Simulation summary

DFT (PBEsol) gives Cu(320) in #225 (unreconstructed (110) vicinal) (remark: not checked against measurements) a surface energy of 2.0 J/m². When Cu (Fm-3m) is measured, the mean surface energy is 1.67 J/m² (solid-vapour, used for boundary data at 1065 C).
DFT (PBEsol) predicts that ZrO₂:(Y,F) in the polar Pca2₁ phase, 3.12% cation-site Y and 1.56% anion-site F (σ = 0, Zr₃₁YO₆₃F SQS (one configuration), monodomain, direction 1 = longest axis, direction 3 = +P defined from the fluorite structure) (remark: not checked against measurements) has an elastic constant C11 of 360 GPa, an elastic constant C22 of 371 GPa, an elastic constant C33 of 360 GPa, an elastic constant C23 of 125 GPa, an elastic constant C13 of 111 GPa and an elastic constant C12 of 144 GPa.
B2GP-PLYP-D3(BJ)//ωB97X-D3(BJ) predicts that gaseous Co(CO)2(NO)(CNMe) (name: dicarbonyl(methyl isocyanide)(nitrosyl)cobalt) (remark: an electronic state is unsure) has a vertical ionization energy of 8.18 eV.
ωB97M-V/SMD//B3LYP-D4 with no outer waters gives the aqueous conversion of [Cu(C2H3O2)(H2O)] (linear, singlet, ligand bound by 1 carboxyl O) to [Cu(C2H3O2)(H2O)3] (tetrahedral, singlet, ligand bound by 1 carboxyl O) (balanced by liquid water; ligand, in any protonation state: acetate) (remark: not checked against measurements) a standard Gibbs energy change at 25 °C of 29.8 kJ/mol.
r2SCAN+rVV10 predicts that an N atom (in C2H6N; bonded to 2 C, and to Si of the surface) of the adsorbed product of the step Si-H* + HfCp(NMe2)3 → Si-NMe2* + HfH(C5H5)(NMe2)2 on Si(100)-(2×1) with two H atoms per dimer, one at each end (0.85 nm⁻² coverage) (remark: the product may have lower forms) has a bond length N-C of 1.45 Å, a bond length N-Si (to the surface) of 1.73 Å and a height above the adsorbate-free surface's top heavy atom of 1.7 Å.
rev-vdW-DF2 gives COOH on the (111) surface of rhodium a shortest bond from adsorbate O to surface Rh of 2.14 Å, a shortest bond from adsorbate C to surface Rh of 1.97 Å, a longest O-C bond length within the adsorbate of 1.34 Å and a O-H bond length within the adsorbate of 0.98 Å.
r2SCAN+rVV10//rev-vdW-DF2 predicts that the reaction MoO(PhEt)* → Mo(PhEt)* + O* on Mo(321) (PhEt: ethylbenzene) (remark: the same calculation in rev-vdW-DF2 missed its lab check) has an activation barrier from the adsorbed reactant of 1.02 eV.
transition-state theory on r2SCAN+rVV10 gives Hf(NO3)4 adsorbed on a full inhibitor layer of acetic acid (bound by AcOH → C2H3O2* + ½ H2; 7.6 per nm²), less one molecule per cell, on bare Ru(0001) (1.57 nm² cell) (remark: not checked against measurements; the adsorbed precursor has a lower state, perhaps behind a barrier; the adsorbed precursor is ionized, so this holds only at about one per cell; with estimated vibrations) a Arrhenius activation energy of molecular desorption (250 °C) of 0.70 eV, a log10 of the prefactor of molecular desorption in s⁻¹ (250 °C) of 17.7, a log10 of the rate constant of molecular desorption in s⁻¹ (150 °C) of 9.3, a log10 of the rate constant of molecular desorption in s⁻¹ (250 °C) of 10.9 and a log10 of the rate constant of molecular desorption in s⁻¹ (350 °C) of 12.0.
transition-state theory on HSE06-D3(BJ)//r2SCAN+rVV10 predicts that the reaction O-H* + Ru(C6H6)(chd) → O-Ru(C6H6)(chd·H)* (Ru(C6H6)(chd) = (benzene)(1,3-cyclohexadiene)ruthenium) on methylated a-SiO₂ (SiOCH model) with 2.8 Si-CH₃ and 1.4 OH per nm² (1.45 nm² surface unit cell, gas-phase pressure of 10 Pa) (remark: r2SCAN+rVV10 missed its lab check on sticking probabilities; a lower path may exist; one patch of a glass that a learned potential made; the slab may have a lower form) has a Arrhenius activation energy of the reaction from the adsorbed state (250 °C) of 1.08 eV, a log10 of the rate constant of the reaction from the adsorbed state in s⁻¹ (250 °C) of 1.3, a log10 of the reverse rate constant in s⁻¹ (250 °C) of 5.0 and a log10 of the forward rate per site in s⁻¹, ignoring the reverse reaction (250 °C) of -5.1.
B3LYP-D4/C-PCM predicts that the hydrolytic cleavage of the Si-C bond in aqueous SiF₃-CH₃ (a cluster representing a low-k OSG dielectric) (no further explicit waters, etchant at 1 mol/L, direct path with no adduct) (remark: this method missed its lab check) has a Gibbs energy rise at 25 °C (between the two points that set ωB97M-V's barrier) of 206.1 kJ/mol.
r2SCAN meta-GGA predicts that rhodium at an interstitial site in monoclinic HfO₂ in #14 (total magnetization (μB): 1 for q = 0, 0 for q = -1) (remark: one charge is never the lowest (negative U); one vibration describes it poorly; the host also self-traps holes; such values missed their lab check) has an emission width at 0 K (hole capture at charge -1) of 0.38 eV.
DFT (PBEsol) predicts that polar orthorhombic (Pca21) Hf0.5Zr0.5O2 with S on 3.12% of the anion sites (zero external stress, single Hf₁₆Zr₁₆O₆₂S₂ SQS cell, concerted ferroelectric switching by O migration across the cation layers via Pbcm) (remark: not checked against measurements) has a switching barrier of 107.1 meV per formula unit, an energy of the reversed state relative to the start, with the dopants left in place of 1.1 meV per formula unit and a spontaneous polarization (half the charge switched along c) of 59.5 μC/cm².